Simulation summary

GeSi3 (space group R3m) by GW (G₀W₀@PBE) => calculated band gap 1.04 eV
Ag2AuSn (space group Pmmn) by PBE => calculated band gap 0.00 eV
beta-trigermanium tetranitride (space group P63/m), -2.4% biaxial strain in the (0001) plane by HSE06@PBE => calculated band gap 3.94 eV
Sc4InN5 (space group C2/m), -1.5% uniaxial strain along [010] by r2SCANh => calculated band gap 1.68 eV
TlCu2Br3 (space group Cmcm), on the lattice of CsCu2Br3 by r2SCAN => calculated band gap 1.73 eV
LaTiO2S (space group P4/mmm), at 4 GPa by r2SCAN => calculated band gap 0.00 eV
Al4P2AsSb (space group Cm) by HSEsol => calculated band gap 1.46 eV
MgZnW2O8 (space group P2), +2.4% uniaxial strain along [001] by PBEsol => calculated band gap 3.08 eV
TiMoCN (space group P3m1), -3.6% biaxial strain in the (10-10) plane by LDA => calculated band gap 0.00 eV
TaNbMo2S8 (space group Pm), -2.4% uniaxial strain along [010] by r2SCAN+D3(BJ) => calculated band gap 0.00 eV
Al3B5N8 (space group P3m1) by r2SCAN+SOC => calculated band gap 0.00 eV
Sc2Al2C2Sn (space group R3m) by r2SCAN => calculated band gap 0.00 eV
LiMg14Hf (space group Amm2) by PBE => calculated band gap 0.00 eV
NaSr2Ta3O10 (space group P4/mmm) by B3LYP => calculated band gap 3.89 eV
GeSiO4 (space group I41md) by PBEsol => calculated band gap 3.01 eV
InGa2P3 (space group P3m1) by HSE06@PBE => calculated band gap 1.43 eV